Task: estimate the r2SCAN with HSE06 band edges result for the point defect In_Zr in polar orthorhombic ZrO2 (remark: further charges may be stable).
Answer: E_ZPL (electron capture, initial charge 0) 4.70 eV, lattice reorganization energy λ (e⁻ capture, initial q = 0) 1.07 eV, mean phonon energy ħω for electron capture at q = 0 53 meV, lower limit of the Huang-Rhys parameter for electron capture at q = 0 20.2, classical electron capture barrier ΔE_b (initial charge 0) 3.08 eV and luminescence band maximum for radiative capture of an electron by the defect with charge 0 3.63 eV

Q: What does r2SCAN with HSE06 band edges give for the point defect Mg_Ga in Ga5P3Se3 in Pmm2 (Wyckoff position 2g (0, 0.34, 0.01)) (remark: further charges may be stable)?
A: The E_ZPL (electron capture, initial charge 0) is 1.05 eV, the lattice reorganization energy λ (e⁻ capture, initial q = 0) is 0.35 eV, the mean phonon energy ħω for electron capture at q = 0 is 22 meV, the lower limit of the Huang-Rhys parameter for electron capture at q = 0 is 15.7, the classical electron capture barrier ΔE_b (initial charge 0) is 0.35 eV and the luminescence band maximum for radiative capture of an electron by the defect with charge 0 is 0.70 eV.

Q: What does r2SCAN+rVV10 with HSE06 band edges give for the point defect V_As in Sr4SbAsO in I4mm?
A: The E_ZPL (electron capture, initial charge +2) is 0.88 eV, the lattice reorganization energy λ (e⁻ capture, initial q = +2) is 0.38 eV, the mean phonon energy ħω for electron capture at q = +2 is 22 meV, the lower limit of the Huang-Rhys parameter for electron capture at q = +2 is 17.3, the classical electron capture barrier ΔE_b (initial charge +2) is 0.17 eV and the luminescence band maximum for radiative capture of an electron by the defect with charge +2 is 0.50 eV.

Q: What does r2SCAN with HSE06 band edges give for interstitial Th in Th2O(PO4)2 in Cmce?
A: The E_ZPL (hole capture, initial charge +1) is 5.17 eV, the Franck-Condon shift d_FC for capture of a hole by a center of charge +1 is 1.23 eV, the average vibrational quantum for hole capture by a center of charge +1 is 62 meV, the lower-bound Huang-Rhys factor for capture of a hole by the defect with charge +1 is 19.8, the classical activation barrier to radiationless hole capture at a centre of charge +1 is 3.14 eV and the emission peak energy for radiative hole capture in charge state +1 is 3.94 eV.